Relaxed structures from a DFT study of Cr on Si's site at the Si core of the basal 90° Shockley partial in SiC (P63mc)

They can include metastable forms and reference structures, such as a clean host or a free molecule. Learned potentials proposed many of the starting structures, and made any amorphous part.

The defect in the dipole's cell (C448CrSi447, net moment 2 μB), relaxed in r2SCAN:
896
Lattice="19.5527 -20.1928 -1.5565 17.7566 20.1928 1.5522 0 0 12.3107" pbc="T T T"
Si 8.974 -2.386 -0.185
C 8.889 -5.503 -0.063
C 17.577 -17.965 -0.017
Si 19.369 -17.342 -0.012
C 19.455 -15.449 -0.012
Si 15.94 -14.794 -0.014
Si 21.243 -14.824 -0.012
C 15.971 -12.904 -0.013
C 21.283 -12.922 -0.013
Si 14.207 -12.272 -0.014
Si 19.512 -12.288 -0.012
Si 24.853 -12.311 -0.019
C 14.205 -10.399 -0.013
C 19.521 -10.396 -0.011
C 24.865 -10.4 -0.013
Si 12.43 -9.788 -0.015
Si 17.743 -9.765 -0.011
Si 23.084 -9.757 -0.011
Si 28.433 -9.762 -0.015
C 12.412 -7.915 -0.019
C 17.721 -7.872 -0.009
C 23.076 -7.847 -0.007
C 28.441 -7.833 -0.008
Si 8.883 -7.352 -0.036
Si 14.171 -7.281 -0.012
Si 19.49 -7.241 -0.007
Si 24.858 -7.201 -0.006
Si 30.233 -7.205 -0.017
C 14.13 -5.404 -0.007
C 19.437 -5.351 -0.004
C 24.83 -5.29 0
C 30.258 -5.287 -0.021
Si 10.644 -4.886 -0.019
Si 5.408 -4.813 -0.022
Si 15.874 -4.747 -0.004
Si 21.202 -4.707 -0.004
Si 32.079 -4.688 -0.013
Si 26.62 -4.624 0.028
C 10.652 -3.055 -0.008
C 5.49 -2.926 -0.019
C 15.774 -2.856 0.005
C 21.089 -2.811 -0.003
C 32.158 -2.781 -0.019
Si 13.989 -2.253 0.006
Si 3.789 -2.238 0.01
Si 19.268 -2.198 0
Si 24.666 -2.13 0.02
Si 30.368 -2.105 -0.033
C 13.785 -0.366 0.03
C 19.058 -0.313 0.004
C 36.008 -0.303 -0.009
C 26.571 -2.692 0.082
C 4.053 -0.346 0.07
Si 5.931 0.243 0.122
Si 11.991 0.229 0.073
Si 27.149 0.568 0.305
Si 9.406 0.204 1.202
C 8.071 -3.028 1.363
C 8.968 2.095 1.413
C 20.231 -17.98 1.53
C 22.119 -15.467 1.528
C 16.806 -15.432 1.524
Si 23.919 -14.852 1.521
Si 18.584 -14.808 1.525
C 13.327 -12.88 1.526
C 18.623 -12.912 1.526
C 23.953 -12.94 1.521
Si 16.857 -12.281 1.525
Si 22.178 -12.296 1.525
C 11.55 -10.408 1.525
C 16.86 -10.397 1.526
C 22.191 -10.396 1.528
C 27.539 -10.41 1.523
Si 9.773 -9.806 1.522
Si 15.085 -9.775 1.526
Si 20.408 -9.763 1.529
Si 25.76 -9.756 1.526
C 9.765 -7.942 1.511
C 15.063 -7.892 1.526
C 20.391 -7.863 1.531
C 25.761 -7.834 1.532
Si 11.529 -7.324 1.526
Si 16.824 -7.255 1.53
Si 22.167 -7.227 1.532
Si 27.548 -7.19 1.535
C 6.256 -5.456 1.515
C 11.509 -5.463 1.53
C 16.773 -5.37 1.534
C 22.119 -5.333 1.535
C 27.555 -5.27 1.547
Si 8.029 -4.877 1.457
Si 13.242 -4.786 1.531
Si 18.527 -4.726 1.535
Si 23.892 -4.68 1.538
Si 29.38 -4.653 1.532
C 2.887 -2.871 1.54
C 13.168 -2.895 1.544
C 18.414 -2.833 1.539
C 23.782 -2.785 1.543
C 29.443 -2.752 1.53
Si 6.372 -2.358 1.526
Si 11.396 -2.31 1.527
Si 16.611 -2.216 1.545
Si 21.944 -2.175 1.54
Si 33.113 -2.172 1.523
C 1.343 -0.317 1.548
C 21.697 -0.293 1.537
C 33.354 -0.28 1.496
Si 19.897 0.327 1.546
Si 35.157 0.337 1.52
Si 29.894 0.406 1.509
Cr 25.04 0.518 1.468
C 3.353 2.193 1.549
C 19.728 2.22 1.546
C 30.077 2.295 1.549
C 24.934 2.426 1.549
Si 5.181 2.796 1.544
Si 10.753 2.757 1.516
Si 16.155 2.822 1.549
Si 21.472 2.864 1.545
Si 31.856 2.896 1.538
C 5.248 4.697 1.535
C 10.688 4.66 1.532
C 16.068 4.712 1.545
C 21.398 4.749 1.547
C 31.921 4.782 1.539
Si 7.056 5.307 1.509
Si 12.47 5.316 1.541
Si 17.839 5.355 1.545
Si 23.15 5.401 1.55
Si 28.431 5.464 1.542
C 7.077 7.229 1.527
C 12.444 7.227 1.542
C 17.798 7.25 1.544
C 23.12 7.281 1.546
C 28.429 7.327 1.539
Si 10.655 7.854 1.538
Si 16.013 7.87 1.544
Si 21.343 7.886 1.544
Si 26.652 7.917 1.545
C 10.658 9.772 1.542
C 16.007 9.765 1.544
C 21.329 9.765 1.542
C 26.644 9.778 1.537
Si 14.229 10.402 1.544
Si 19.558 10.396 1.543
Si 24.868 10.383 1.539
C 14.251 12.309 1.546
C 19.571 12.287 1.544
C 24.866 12.251 1.534
Si 16.04 12.93 1.546
Si 21.347 12.898 1.541
C 16.095 14.824 1.548
C 21.389 14.78 1.542
Si 17.891 15.45 1.548
Si 16.254 17.995 1.55
Si 27.645 -2.093 1.6
C 11.155 -0.421 1.594
C 16.393 -0.331 1.562
Si 3.151 0.302 1.566
Si 14.571 0.285 1.586
C 14.383 2.178 1.552
Si 26.682 2.987 1.587
C 26.675 4.85 1.567
C 18.003 17.346 1.554
C 28.084 -0.227 1.714
C 6.745 -0.523 1.758
C 8.277 -0.527 2.472
Si 8.808 -2.357 2.906
Si 8.882 -7.339 3.045
C 8.878 -5.479 3.02
Si 10.617 -4.831 3.05
C 30.794 -0.246 2.997
Si 32.548 0.362 3.042
Si 7.942 2.719 2.972
C 7.954 4.641 3.026
C 17.573 -17.964 3.061
Si 19.365 -17.342 3.066
C 19.452 -15.449 3.065
Si 15.95 -14.781 3.064
Si 21.241 -14.823 3.065
C 15.977 -12.897 3.065
C 21.282 -12.921 3.064
Si 14.209 -12.275 3.066
Si 19.511 -12.288 3.065
Si 24.855 -12.313 3.058
C 14.207 -10.403 3.066
C 19.52 -10.396 3.067
C 24.866 -10.401 3.065
Si 12.433 -9.793 3.063
Si 17.742 -9.766 3.067
Si 23.084 -9.758 3.067
Si 28.432 -9.761 3.065
C 12.418 -7.925 3.059
C 17.72 -7.874 3.069
C 23.076 -7.848 3.07
C 28.441 -7.832 3.075
Si 14.173 -7.282 3.063
Si 19.489 -7.242 3.07
Si 24.858 -7.203 3.071
Si 30.233 -7.205 3.075
C 14.133 -5.405 3.066
C 19.435 -5.352 3.074
C 24.83 -5.293 3.075
C 30.26 -5.287 3.082
Si 5.409 -4.818 3.064
Si 15.874 -4.745 3.073
Si 21.2 -4.709 3.075
Si 32.085 -4.695 3.072
Si 26.62 -4.624 3.078
C 5.495 -2.94 3.072
C 10.575 -2.936 3.057
C 15.771 -2.852 3.081
C 21.083 -2.816 3.077
C 32.176 -2.799 3.075
C 26.57 -2.692 3.082
Si 3.784 -2.248 3.079
Si 13.98 -2.247 3.088
Si 19.265 -2.199 3.079
Si 24.677 -2.136 3.068
Si 30.403 -2.111 3.065
C 3.972 -0.35 3.108
C 13.7 -0.365 3.143
C 19.047 -0.315 3.078
C 24.363 -0.282 3.103
C 35.998 -0.302 3.07
Si 5.765 0.24 3.145
Si 0.502 0.321 3.09
Si 17.248 0.311 3.09
Si 22.546 0.355 3.068
C 6.068 2.131 3.067
C 11.662 2.12 3.088
C 17.071 2.204 3.085
C 22.355 2.245 3.088
C 32.706 2.256 3.07
C 27.529 2.384 3.146
Si 2.487 2.83 3.091
Si 13.454 2.783 3.092
Si 18.827 2.843 3.083
Si 24.074 2.924 3.108
Si 34.483 2.871 3.072
Si 29.277 3.004 3.088
C 13.377 4.681 3.082
C 18.742 4.73 3.083
C 24.033 4.799 3.101
C 29.302 4.855 3.078
Si 9.759 5.279 3.066
Si 15.158 5.335 3.084
Si 20.502 5.373 3.084
Si 25.786 5.443 3.101
Si 31.072 5.439 3.078
C 9.758 7.208 3.076
C 15.122 7.239 3.083
C 20.464 7.262 3.083
C 25.771 7.31 3.087
Si 7.978 7.862 3.07
Si 13.333 7.86 3.082
Si 18.684 7.878 3.083
Si 23.995 7.903 3.084
Si 29.312 7.921 3.08
C 13.332 9.767 3.083
C 18.672 9.765 3.082
C 23.984 9.77 3.079
Si 11.553 10.419 3.082
Si 16.898 10.399 3.083
Si 22.211 10.39 3.081
C 11.568 12.344 3.085
C 16.918 12.298 3.084
C 22.217 12.27 3.08
Si 18.699 12.918 3.083
Si 23.99 12.868 3.073
Si 13.366 12.952 3.083
C 18.753 14.808 3.085
C 13.41 14.853 3.084
Si 20.538 15.427 3.084
Si 15.22 15.468 3.085
C 15.325 17.367 3.086
Si 18.91 17.979 3.093
Si 11.821 0.22 3.189
Si 27.852 0.569 3.441
Si 8.339 0.213 4.293
C 8.057 -3.006 4.496
Si 29.958 0.54 4.464
C 8.796 2.081 4.503
C 20.23 -17.979 4.604
Si 22.037 -17.36 4.609
C 22.119 -15.465 4.602
C 16.805 -15.434 4.603
Si 23.919 -14.85 4.596
Si 18.584 -14.81 4.605
C 13.323 -12.888 4.604
C 18.623 -12.913 4.605
C 23.953 -12.939 4.597
Si 16.857 -12.28 4.605
Si 22.178 -12.296 4.602
C 11.55 -10.408 4.601
C 16.86 -10.397 4.606
C 22.19 -10.396 4.605
C 27.539 -10.411 4.6
Si 9.773 -9.807 4.597
Si 15.085 -9.773 4.604
Si 20.408 -9.762 4.606
Si 25.76 -9.756 4.604
C 9.766 -7.944 4.583
C 15.062 -7.889 4.604
C 20.392 -7.862 4.609
C 25.76 -7.833 4.61
Si 11.528 -7.321 4.589
Si 16.824 -7.255 4.607
Si 22.168 -7.226 4.61
Si 27.543 -7.181 4.614
C 6.257 -5.462 4.597
C 11.507 -5.457 4.583
C 16.772 -5.37 4.612
C 22.122 -5.331 4.613
C 27.533 -5.247 4.627
Si 8.02 -4.868 4.556
Si 13.248 -4.797 4.605
Si 18.526 -4.726 4.613
Si 23.9 -4.68 4.617
Si 29.337 -4.606 4.609
C 2.89 -2.865 4.62
C 13.182 -2.917 4.615
C 18.412 -2.833 4.618
C 23.803 -2.784 4.619
C 29.334 -2.631 4.603
Si 11.415 -2.363 4.627
Si 6.376 -2.299 4.608
Si 16.612 -2.216 4.621
Si 21.948 -2.175 4.614
Si 33.124 -2.174 4.604
C 1.358 -0.317 4.638
C 16.406 -0.331 4.628
C 21.68 -0.296 4.598
C 33.352 -0.281 4.596
Si 14.596 0.287 4.643
Si 19.886 0.327 4.612
Si 35.154 0.337 4.61
Si 25.111 0.377 4.638
C 3.367 2.188 4.633
C 14.398 2.181 4.626
C 19.72 2.22 4.622
C 24.958 2.281 4.641
C 30.139 2.39 4.615
Si 10.683 2.684 4.6
Si 5.202 2.781 4.627
Si 16.162 2.824 4.624
Si 21.463 2.865 4.622
Si 31.89 2.937 4.612
C 10.655 4.619 4.611
C 5.256 4.686 4.615
C 16.073 4.714 4.622
C 21.394 4.751 4.623
C 26.663 4.835 4.646
C 31.941 4.809 4.615
Si 7.063 5.293 4.588
Si 12.453 5.295 4.618
Si 17.841 5.356 4.622
Si 23.141 5.416 4.627
Si 28.426 5.449 4.627
C 7.08 7.221 4.605
C 12.436 7.216 4.619
C 17.8 7.251 4.622
C 23.115 7.291 4.623
C 28.427 7.318 4.62
Si 10.653 7.854 4.615
Si 16.014 7.87 4.621
Si 21.34 7.89 4.622
Si 26.652 7.915 4.623
C 10.657 9.772 4.619
C 16.007 9.765 4.621
C 21.327 9.767 4.62
C 26.644 9.775 4.614
Si 14.23 10.405 4.621
Si 19.557 10.396 4.621
Si 24.869 10.385 4.616
C 14.25 12.312 4.622
C 19.571 12.286 4.622
C 24.867 12.255 4.611
Si 16.04 12.931 4.622
Si 21.346 12.898 4.62
C 16.094 14.825 4.624
C 21.388 14.779 4.621
Si 17.891 15.451 4.625
C 18.002 17.349 4.63
Si 16.251 17.995 4.626
Si 27.378 -2.066 4.675
C 6.593 -0.403 4.687
Si 3.178 0.297 4.665
Si 26.667 2.975 4.672
C 11.025 -0.534 4.838
C 26.89 -0.234 4.805
C 9.482 -0.554 5.513
Si 8.974 -2.386 5.971
C 17.58 -17.965 6.137
Si 19.37 -17.342 6.143
C 19.455 -15.449 6.143
Si 15.94 -14.794 6.141
Si 21.243 -14.824 6.143
C 15.971 -12.904 6.142
C 21.284 -12.922 6.142
Si 14.207 -12.273 6.141
Si 19.512 -12.288 6.143
Si 24.853 -12.311 6.136
C 14.205 -10.4 6.142
C 19.521 -10.396 6.144
C 24.865 -10.4 6.142
Si 12.43 -9.788 6.14
Si 17.743 -9.765 6.144
Si 23.083 -9.758 6.144
Si 28.433 -9.762 6.14
C 12.412 -7.915 6.136
C 17.72 -7.872 6.146
C 23.075 -7.847 6.148
C 28.442 -7.833 6.147
Si 8.883 -7.352 6.12
Si 14.171 -7.281 6.144
Si 19.489 -7.241 6.148
Si 30.234 -7.207 6.138
C 8.889 -5.503 6.092
C 14.13 -5.404 6.148
C 30.26 -5.289 6.133
Si 10.644 -4.886 6.137
Si 5.408 -4.812 6.134
Si 32.08 -4.69 6.142
C 10.652 -3.055 6.147
C 5.489 -2.926 6.136
C 32.162 -2.784 6.135
Si 30.374 -2.108 6.122
C 24.229 -0.266 6.136
C 36.008 -0.303 6.144
C 30.642 -0.216 6.068
Si 22.486 0.349 6.143
Si 32.495 0.372 6.117
C 11.689 2.121 6.144
C 32.699 2.257 6.149
Si 7.953 2.722 6.091
C 7.958 4.644 6.126
Si 9.759 5.282 6.145
Si 7.978 7.862 6.147
Si 24.858 -7.203 6.151
C 19.435 -5.352 6.152
C 24.829 -5.292 6.159
Si 15.875 -4.747 6.151
Si 21.2 -4.708 6.152
Si 26.617 -4.622 6.188
C 15.774 -2.856 6.16
C 21.084 -2.813 6.154
C 26.562 -2.687 6.247
Si 13.989 -2.253 6.161
Si 3.789 -2.238 6.165
Si 19.265 -2.198 6.157
Si 24.639 -2.121 6.18
C 13.785 -0.366 6.186
C 4.053 -0.346 6.225
C 19.051 -0.313 6.162
Si 11.991 0.229 6.228
Si 0.497 0.322 6.164
Si 17.24 0.311 6.172
C 6.099 2.14 6.183
C 17.068 2.204 6.167
C 22.346 2.245 6.158
C 27.515 2.357 6.221
Si 13.466 2.795 6.155
Si 18.825 2.841 6.164
Si 24.065 2.935 6.158
Si 29.269 2.949 6.169
Si 34.481 2.868 6.153
C 13.382 4.688 6.157
C 18.741 4.729 6.162
C 24.028 4.804 6.159
C 29.294 4.822 6.164
Si 15.161 5.338 6.159
Si 20.501 5.373 6.163
Si 25.782 5.445 6.177
Si 31.064 5.427 6.156
C 9.759 7.21 6.153
C 15.124 7.24 6.159
C 20.463 7.262 6.161
C 25.769 7.312 6.164
Si 13.334 7.859 6.157
Si 18.683 7.878 6.161
Si 23.994 7.904 6.162
Si 29.311 7.922 6.157
C 13.333 9.765 6.158
C 18.672 9.765 6.16
C 23.983 9.771 6.156
Si 11.555 10.414 6.159
Si 16.898 10.399 6.16
Si 22.211 10.39 6.158
C 11.574 12.332 6.162
C 16.918 12.298 6.161
C 22.217 12.27 6.157
Si 13.368 12.949 6.163
Si 18.699 12.919 6.161
Si 23.991 12.866 6.152
C 13.416 14.849 6.165
C 18.752 14.809 6.163
Si 20.538 15.43 6.162
Si 15.223 15.466 6.164
C 15.332 17.365 6.166
Si 18.912 17.98 6.173
Si 5.931 0.243 6.277
Si 27.17 0.541 6.524
Si 9.406 0.204 7.358
C 8.071 -3.027 7.518
Si 8.029 -4.877 7.612
C 33.359 -0.28 7.649
Si 25.081 0.536 7.573
C 8.968 2.095 7.569
C 20.231 -17.98 7.686
C 22.119 -15.467 7.683
C 16.808 -15.432 7.679
Si 23.92 -14.852 7.677
Si 18.585 -14.808 7.68
C 13.327 -12.88 7.681
C 18.624 -12.912 7.681
C 23.953 -12.94 7.677
Si 16.858 -12.28 7.68
Si 22.178 -12.296 7.681
C 11.55 -10.408 7.68
C 16.86 -10.397 7.681
C 22.191 -10.396 7.683
C 27.54 -10.41 7.678
Si 9.773 -9.806 7.677
Si 15.085 -9.774 7.681
Si 20.408 -9.763 7.684
Si 25.76 -9.757 7.682
C 9.765 -7.941 7.666
C 15.063 -7.892 7.681
C 20.391 -7.863 7.687
C 25.762 -7.836 7.687
Si 11.529 -7.323 7.681
Si 16.824 -7.255 7.685
Si 22.167 -7.227 7.688
Si 27.549 -7.191 7.69
C 6.256 -5.456 7.67
C 11.509 -5.463 7.685
C 16.772 -5.37 7.69
C 22.118 -5.333 7.692
C 27.557 -5.271 7.702
Si 13.242 -4.786 7.686
Si 18.527 -4.726 7.691
Si 23.891 -4.68 7.695
Si 29.384 -4.657 7.686
C 2.887 -2.871 7.696
C 13.168 -2.895 7.699
C 18.413 -2.833 7.696
C 23.774 -2.786 7.702
C 29.455 -2.76 7.685
Si 6.372 -2.358 7.681
Si 11.396 -2.31 7.683
Si 16.61 -2.216 7.702
Si 21.938 -2.176 7.697
Si 33.117 -2.173 7.678
C 11.155 -0.421 7.749
C 1.342 -0.317 7.703
C 16.392 -0.331 7.72
C 21.689 -0.294 7.698
Si 3.151 0.302 7.721
Si 14.57 0.285 7.742
Si 19.892 0.328 7.704
Si 35.16 0.337 7.675
Si 29.931 0.395 7.668
C 3.352 2.194 7.705
C 14.383 2.178 7.708
C 19.725 2.221 7.702
C 30.086 2.289 7.705
C 24.913 2.389 7.708
Si 5.181 2.796 7.699
Si 10.753 2.757 7.672
Si 16.154 2.822 7.705
Si 21.469 2.865 7.7
Si 31.86 2.895 7.693
C 5.248 4.697 7.69
C 10.688 4.66 7.687
C 16.068 4.712 7.7
C 21.396 4.75 7.702
C 31.922 4.781 7.694
C 26.666 4.851 7.724
Si 7.056 5.307 7.664
Si 12.47 5.316 7.696
Si 17.839 5.355 7.701
Si 23.147 5.406 7.706
Si 28.427 5.461 7.698
C 7.077 7.229 7.682
C 12.444 7.226 7.697
C 17.798 7.251 7.7
C 23.118 7.284 7.701
C 28.427 7.325 7.695
Si 10.655 7.854 7.694
Si 16.013 7.87 7.699
Si 21.342 7.888 7.7
Si 26.651 7.918 7.7
C 10.658 9.772 7.697
C 16.007 9.765 7.699
C 21.328 9.766 7.698
C 26.644 9.779 7.692
Si 14.229 10.402 7.699
Si 19.558 10.396 7.699
Si 24.867 10.384 7.694
C 14.251 12.309 7.701
C 19.571 12.287 7.699
C 24.866 12.252 7.69
Si 16.04 12.93 7.701
Si 21.347 12.899 7.697
C 16.095 14.824 7.702
C 21.388 14.781 7.697
Si 17.891 15.45 7.703
C 18.003 17.346 7.708
Si 16.254 17.994 7.704
Si 27.662 -2.095 7.758
Si 26.663 2.996 7.75
C 6.745 -0.523 7.913
C 28.164 -0.241 7.876
C 8.277 -0.527 8.627
Si 8.808 -2.357 9.061
Si 7.942 2.719 9.127
C 17.574 -17.964 9.218
Si 19.366 -17.341 9.222
C 19.452 -15.448 9.22
Si 15.952 -14.78 9.218
Si 21.241 -14.823 9.22
C 15.979 -12.895 9.22
C 21.282 -12.921 9.22
Si 14.21 -12.274 9.221
Si 19.511 -12.288 9.221
Si 24.855 -12.313 9.214
C 14.208 -10.402 9.22
C 19.52 -10.396 9.223
C 24.867 -10.401 9.22
Si 12.433 -9.792 9.218
Si 17.742 -9.766 9.222
Si 23.084 -9.758 9.222
Si 28.433 -9.762 9.22
C 12.418 -7.924 9.214
C 17.72 -7.873 9.224
C 23.076 -7.847 9.226
C 28.442 -7.833 9.229
Si 8.882 -7.339 9.2
Si 14.173 -7.282 9.219
Si 19.489 -7.242 9.226
Si 24.859 -7.203 9.226
Si 30.234 -7.207 9.23
C 8.878 -5.479 9.175
C 14.133 -5.405 9.221
C 19.435 -5.352 9.23
C 24.832 -5.293 9.228
C 30.263 -5.29 9.238
Si 5.409 -4.818 9.22
Si 10.618 -4.83 9.205
Si 15.874 -4.745 9.229
Si 21.2 -4.708 9.231
Si 32.087 -4.697 9.228
Si 26.622 -4.624 9.23
C 5.495 -2.94 9.228
C 10.575 -2.936 9.213
C 15.77 -2.852 9.237
C 21.082 -2.816 9.236
C 32.182 -2.802 9.23
C 26.573 -2.692 9.23
Si 3.784 -2.248 9.235
Si 13.98 -2.247 9.243
Si 19.265 -2.199 9.237
Si 24.684 -2.119 9.206
Si 30.413 -2.112 9.22
C 19.049 -0.315 9.238
C 35.998 -0.302 9.227
C 24.411 -0.236 9.162
C 30.821 -0.249 9.161
Si 0.502 0.321 9.246
Si 17.248 0.311 9.247
Si 22.559 0.36 9.214
Si 32.564 0.362 9.201
C 6.068 2.131 9.222
C 11.662 2.12 9.243
C 17.071 2.204 9.242
C 22.357 2.247 9.241
C 32.714 2.256 9.225
Si 2.487 2.83 9.246
Si 13.454 2.783 9.248
Si 18.826 2.843 9.239
Si 34.487 2.872 9.227
Si 29.281 3.003 9.239
C 7.954 4.641 9.182
C 13.377 4.681 9.238
C 18.742 4.73 9.239
C 29.303 4.855 9.232
Si 9.759 5.279 9.221
Si 15.158 5.335 9.24
Si 20.501 5.374 9.24
Si 31.073 5.439 9.233
C 9.758 7.208 9.231
C 15.122 7.239 9.238
C 20.463 7.263 9.238
C 25.77 7.315 9.243
Si 7.978 7.862 9.225
Si 13.333 7.86 9.238
Si 18.683 7.878 9.238
Si 23.994 7.906 9.24
Si 29.312 7.922 9.234
C 13.332 9.767 9.238
C 18.672 9.765 9.237
C 23.983 9.772 9.234
Si 11.553 10.418 9.237
Si 16.898 10.399 9.238
Si 22.211 10.391 9.236
C 11.568 12.343 9.24
C 16.918 12.298 9.239
C 22.216 12.271 9.235
Si 18.699 12.918 9.239
Si 23.99 12.869 9.228
Si 13.366 12.951 9.238
C 18.752 14.808 9.241
C 13.411 14.851 9.239
Si 20.538 15.427 9.239
Si 15.221 15.467 9.241
C 15.327 17.366 9.241
Si 18.91 17.979 9.248
C 3.971 -0.35 9.264
C 13.699 -0.365 9.299
Si 5.765 0.24 9.301
Si 11.82 0.22 9.344
C 27.531 2.381 9.291
Si 24.073 2.933 9.255
C 24.031 4.804 9.254
Si 25.783 5.45 9.257
Si 27.886 0.568 9.571
Si 8.339 0.213 10.449
Si 29.972 0.547 10.617
C 9.766 -7.944 10.739
Si 11.528 -7.321 10.744
C 11.507 -5.457 10.738
Si 8.02 -4.868 10.711
C 8.057 -3.006 10.651
C 8.796 2.081 10.658
Si 7.063 5.293 10.744
C 20.229 -17.979 10.76
Si 22.037 -17.36 10.764
C 22.119 -15.465 10.758
C 16.805 -15.434 10.758
Si 23.919 -14.85 10.752
Si 18.584 -14.809 10.76
C 13.326 -12.884 10.759
C 18.623 -12.913 10.76
C 23.953 -12.939 10.753
Si 16.857 -12.28 10.761
Si 22.178 -12.296 10.758
C 11.551 -10.407 10.757
C 16.86 -10.396 10.761
C 22.191 -10.396 10.761
C 27.539 -10.411 10.756
Si 9.774 -9.807 10.752
Si 15.085 -9.773 10.759
Si 20.409 -9.761 10.761
Si 25.76 -9.756 10.759
C 15.062 -7.889 10.76
C 20.393 -7.861 10.764
C 25.761 -7.833 10.765
Si 16.824 -7.255 10.763
Si 22.17 -7.224 10.765
Si 27.544 -7.182 10.768
C 6.257 -5.462 10.752
C 16.772 -5.37 10.767
C 22.126 -5.327 10.768
C 27.535 -5.248 10.779
Si 13.248 -4.797 10.76
Si 18.526 -4.726 10.769
Si 23.904 -4.673 10.766
Si 29.339 -4.606 10.762
C 2.89 -2.865 10.775
C 13.182 -2.917 10.771
C 18.412 -2.834 10.774
C 23.814 -2.771 10.762
C 29.338 -2.633 10.755
Si 11.415 -2.364 10.783
Si 6.376 -2.299 10.764
Si 16.612 -2.217 10.777
Si 21.955 -2.172 10.768
Si 33.125 -2.173 10.761
Si 27.387 -2.067 10.818
C 6.593 -0.403 10.843
C 1.358 -0.317 10.794
C 16.406 -0.331 10.784
C 21.705 -0.291 10.75
C 33.356 -0.281 10.759
Si 3.178 0.297 10.821
Si 14.596 0.287 10.799
Si 19.898 0.328 10.767
Si 35.156 0.338 10.769
Si 25.142 0.389 10.75
C 3.367 2.188 10.789
C 14.399 2.18 10.781
C 19.723 2.22 10.777
C 24.965 2.288 10.78
C 30.15 2.396 10.765
Si 10.683 2.684 10.756
Si 5.202 2.781 10.782
Si 16.162 2.825 10.78
Si 21.465 2.866 10.776
Si 31.897 2.94 10.765
Si 26.674 2.985 10.815
C 10.655 4.619 10.767
C 5.256 4.686 10.771
C 16.073 4.714 10.778
C 21.395 4.751 10.778
C 26.665 4.842 10.796
C 31.944 4.812 10.769
Si 12.453 5.296 10.773
Si 17.841 5.356 10.778
Si 23.142 5.418 10.781
Si 28.429 5.454 10.78
C 7.08 7.221 10.76
C 12.436 7.216 10.774
C 17.8 7.252 10.777
C 23.115 7.292 10.778
C 28.428 7.321 10.775
Si 10.653 7.854 10.771
Si 16.014 7.87 10.777
Si 21.34 7.891 10.777
Si 26.652 7.917 10.779
C 10.658 9.772 10.774
C 16.007 9.766 10.777
C 21.327 9.767 10.775
C 26.644 9.777 10.77
Si 14.23 10.405 10.776
Si 19.557 10.397 10.776
Si 24.868 10.386 10.772
C 14.25 12.312 10.778
C 19.57 12.287 10.777
C 24.867 12.256 10.767
Si 16.04 12.931 10.778
Si 21.346 12.898 10.775
C 16.094 14.825 10.779
C 21.388 14.779 10.776
Si 17.891 15.451 10.78
C 18.002 17.349 10.786
Si 16.251 17.995 10.782
C 26.909 -0.238 10.907
C 11.025 -0.534 10.993
C 9.482 -0.554 11.669
C 24.263 -0.277 12.232
C 30.628 -0.212 12.229
Si 7.953 2.722 12.246
Si 0.497 0.322 12.32
Si 17.243 0.311 12.326
Si 22.51 0.358 12.302
Si 32.489 0.373 12.276
C 6.099 2.14 12.338
C 11.689 2.121 12.299
C 17.07 2.204 12.322
C 22.352 2.249 12.311
C 32.697 2.258 12.305
Si 13.466 2.795 12.311
Si 18.827 2.84 12.319
Si 24.073 2.93 12.305
Si 34.481 2.868 12.31
Si 29.281 2.961 12.314
C 7.958 4.644 12.281
C 13.382 4.688 12.313
C 18.742 4.729 12.318
C 24.031 4.803 12.311
C 29.3 4.83 12.316
Si 9.759 5.282 12.301
Si 15.161 5.338 12.314
Si 20.502 5.372 12.318
Si 25.786 5.444 12.332
Si 31.068 5.431 12.31
C 9.759 7.21 12.308
C 15.124 7.24 12.315
C 20.464 7.261 12.317
C 25.771 7.311 12.32
Si 7.978 7.862 12.302
Si 13.334 7.859 12.312
Si 18.684 7.878 12.316
Si 23.995 7.903 12.317
Si 29.313 7.924 12.312
C 13.334 9.765 12.314
C 18.672 9.765 12.316
C 23.984 9.77 12.312
Si 11.555 10.414 12.314
Si 16.898 10.399 12.316
Si 22.211 10.39 12.314
C 11.574 12.332 12.318
C 16.918 12.298 12.317
C 22.217 12.27 12.313
Si 13.368 12.949 12.319
Si 18.699 12.918 12.316
Si 23.991 12.866 12.307
C 13.416 14.848 12.321
C 18.752 14.809 12.318
Si 20.538 15.43 12.318
Si 15.224 15.466 12.32
C 15.332 17.365 12.322
Si 18.912 17.98 12.328
C 27.535 2.376 12.355
